Simulation summary

C11H16Cl2N2O2Zn (space group P-1) was studied in r²SCAN+rVV10, where its n(C 2p) per atom summed over filled states equals 2.8, its occupied C 2p band centre relative to the VBM equals -5.40 eV, its n(O 2p) per atom summed over filled states equals 4.8, its occupied O 2p band centre relative to the VBM equals -4.07 eV, its n(Cl 3p) per atom summed over filled states equals 5.7 and its occupied Cl 3p band centre relative to the VBM equals -1.79 eV.